Computed values

When the intermediate in the aqueous cleavage of the Al-N bond of [Al(OH)3-NH2]⁻ (a cluster model of AlN in an alkali) by HF (3 further explicit waters, etchant at 1 mol/L, a path on which the metal first binds the new group; at this point: with the bond whole and a new group other than water on the metal) is calculated with ωB97M-V/SMD//B3LYP-D4, the Al-N Wiberg bond order (bond to the leaving group) is 0.31, the IAO net charge q(Al) of the central atom is 1.47 e, the IAO charge on the leaving N is -0.80 e and the WBI of the newly formed Al–F bond is 0.46. We ran ωB97M-V/SMD//B3LYP-D4 on the second transition state in the aqueous cleavage of the Al-N bond of [Al(OH)3-NH2]⁻ (a cluster model of AlN in an alkali) by H2O2 (keeping its O-O bond) (3 further explicit waters, etchant at 1 mol/L, a path on which the metal first binds the new group; at this point: Al-N breaks) and found that its Al-N Wiberg bond order (bond to the leaving group) is 0.10, its IAO net charge q(Al) of the central atom is 1.46 e and its IAO charge on the leaving N is -0.84 e. We ran ωB97M-V/SMD//B3LYP-D4 on the first transition state in the aqueous cleavage of the Al-N bond of Al(OH)2(H2O)-NHAl(OH)2(H2O) (a cluster model of AlN) by NH2OH (by its O) (3 further explicit waters, etchant at 1 mol/L, a path on which the metal first binds the new group; at this point: Al-O forms and H transfer) and found that its Al-N Wiberg bond order (bond to the leaving group) is 0.42, its IAO net charge q(Al) of the central atom is 1.45 e, its IAO charge on the leaving N is -1.05 e and its Wiberg bond order (WBO) of the forming aluminum–oxygen bond is 0.29. When the second transition state in the aqueous cleavage of the Al-N bond of Al(OH)2(H2O)-NHAl(OH)2(H2O) (a cluster model of AlN) by two HF (3 further explicit waters, etchant at 1 mol/L, its parts already together, a path on which the metal first binds the new group; at this point: Al-F forms) is calculated with ωB97M-V/SMD//B3LYP-D4, the Al-N Wiberg bond order (bond to the leaving group) is 0.45, the IAO net charge q(Al) of the central atom is 1.53 e, the IAO charge on the leaving N is -1.06 e and the Wiberg bond order (WBO) of the forming aluminum–fluorine bond is 0.13. When the intermediate of the Al(OH)₂(H₂O)-NHAl(OH)₂(H₂O) + NH₃ reaction (AlN cluster model, Al–N cleavage, in water) (3 further explicit waters, etchant at 1 mol/L, a path on which the metal first binds the new group; at this point: with the bond whole and a new group other than water on the metal) is calculated with ωB97M-V/SMD//B3LYP-D4, the Al-N Wiberg bond order (bond to the leaving group) is 0.44, the IAO net charge q(Al) of the central atom is 1.47 e and the IAO charge on the leaving N is -1.05 e.